First-principles data

Crystal  Symmetry  System  Theory  Remark  Result
Ca<sub>7</sub>Ge<sub>2</sub>N<sub>9</sub>Nb  P2<sub>1</sub>/m, No. 11  neutral niobium vacancy defect, Nb-rich  r²SCAN  -  formation energy 8.2 eV
O<sub>12</sub>Sc<sub>2</sub>Se<sub>4</sub>Sr  P-1, No. 2  strontium interstitial, in the growth that favours it most  r²SCAN with HSE06 band edges  further charges may be stable  formation energy with Fermi level in mid gap 3.69 eV